{"compound": "a shorted capacitor of wurtzite Al0.67Sc0.33N (0001) between Ti-ended TiN(111) electrodes", "system": "8 cation planes thick, ordered alloy with zigzag chains of the rarer cation, rock-salt TiN strained to fit the film, abrupt single-domain model, with Nb in place of the metal of the electrode's first plane at its top interface, polarized toward the top interface", "method": "r²SCAN+rVV10", "remark": "not checked against measurements; the electrode is strained by up to 5.6%", "polarization along the film normal for the mid-film geometry at zero electric field, with respect to the layered hexagonal structure [μC/cm²]": 111.5, "electric flux density at the center of the film [μC/cm²]": 114.3, "mid-film strain along the film normal, referenced to bulk with identical in-plane lattice constants [%]": 0.6}
{"compound": "shorted capacitor of wurtzite Al0.67Sc0.33N (0001) on Al(111) and under Ru(0001)", "system": "8 cation planes thick, ordered alloy with zigzag chains of the rarer cation, fcc Al and hcp Ru strained to fit the film, abrupt single-domain model, polarized away from the top interface", "method": "r²SCAN+rVV10", "remark": "not checked against measurements", "polarization along the film normal for the mid-film geometry at zero electric field, with respect to the layered hexagonal structure [μC/cm²]": 104.2, "electric flux density at the center of the film [μC/cm²]": 103.4, "mid-film strain along the film normal, referenced to bulk with identical in-plane lattice constants [%]": 0.0, "average out-of-plane polar cation–anion displacement in the bulk [Å]": 0.50}
{"compound": "wurtzite-phase Al0.86B0.14N(0001) layer between two molybdenum (111) contacts held at the same potential", "system": "8 cation layers, cation-ordered alloy with the minority species in zigzag chains, body-centered cubic Mo strained into lattice match with the film, sharp-interface monodomain model", "method": "r²SCAN+rVV10", "remark": "not checked against measurements", "polarization along the film normal for the mid-film geometry at zero electric field, with respect to the layered hexagonal structure [μC/cm²]": 136.3, "electric flux density at the center of the film [μC/cm²]": 134.3, "mid-film strain along the film normal, referenced to bulk with identical in-plane lattice constants [%]": -0.1, "average out-of-plane polar cation–anion displacement in the bulk [Å]": 0.56}
{"compound": "orthorhombic (Pca2_1) Hf0.5Zr0.5O2(001) ferroelectric capacitor with W(110) electrodes at zero bias", "system": "N = 8 cation planes, ordered solid solution, bcc W coherently strained to the film, abrupt single-domain slab, P measured from cubic Fm-3m fluorite, one monolayer of Mo in place of the top electrode's first plane, polarized away from the top interface", "method": "r²SCAN+rVV10", "remark": "not checked against measurements", "out-of-plane zero-field polarization of the structure at the film center, relative to cubic fluorite [μC/cm²]": 58.0, "electric flux density at the center of the film [μC/cm²]": 59.1, "mid-film strain along the film normal, referenced to bulk with identical in-plane lattice constants [%]": -0.2, "average out-of-plane polar cation–anion displacement in the bulk [Å]": 0.29}
{"compound": "a shorted capacitor of polar (Pca21) Hf0.5Zr0.5O2 (001) between Ti-ended TiN(111) electrodes", "system": "8 cation planes thick, ordered alloy, rock-salt TiN strained to fit the film, abrupt single-domain model, polarization counted from cubic fluorite, with 1/2 O added and 1/2 H added for each outermost cation at its top interface, polarized away from the top interface", "method": "r²SCAN+rVV10", "remark": "not checked against measurements; the film became distorted at an interface", "out-of-plane zero-field polarization of the structure at the film center, relative to cubic fluorite [μC/cm²]": 51.8, "electric flux density at the center of the film [μC/cm²]": 50.7, "mid-film strain along the film normal, referenced to bulk with identical in-plane lattice constants [%]": 0.1, "average out-of-plane polar cation–anion displacement in the bulk [Å]": 0.29}
{"compound": "orthorhombic (Pca2_1) Hf0.5Zr0.5O2(001) ferroelectric capacitor with Cr(110) electrodes at zero bias", "system": "8-cation-layer monodomain ordered-alloy film, abrupt interfaces, body-centered cubic chromium strained to match, cubic fluorite as the polarization reference", "method": "r²SCAN+rVV10", "remark": "not checked against measurements; the electrode is strained by up to 5.4%", "out-of-plane zero-field polarization of the structure at the film center, relative to cubic fluorite [μC/cm²]": 57.1, "electric flux density at the center of the film [μC/cm²]": 57.9, "mid-film strain along the film normal, referenced to bulk with identical in-plane lattice constants [%]": -0.3}
{"compound": "wurtzite-phase ZnO(0001) layer between two tungsten (110) contacts held at the same potential", "system": "8-cation-layer film, bcc W coherently strained to the film, monodomain", "method": "r²SCAN+rVV10", "remark": "not checked against measurements; an interface reacted; a band edge is near the Fermi level in r2SCAN+rVV10, so carriers may spill into the film", "polarization along the film normal for the mid-film geometry at zero electric field, with respect to the layered hexagonal structure [μC/cm²]": 85.9}
{"compound": "short-circuited Pt(001)/PbTiO3(001)/Pt(001) capacitor with a tetragonal P4mm film", "system": "17 cation planes, TiO2 termination, platinum (fcc) strained to fit the film, abrupt single-domain model, aluminum replacing every outermost cation at the top interface, polarization pointing to the top", "method": "r²SCAN+rVV10", "remark": "not checked against measurements; carriers spilled into the film in r2SCAN+rVV10, so barriers and fields reflect a pinned band edge, not the interface", "polarization perpendicular to the film for the geometry of its central layers, taken at zero electric field [μC/cm²]": 79.2, "electric flux density at the center of the film [μC/cm²]": 77.5}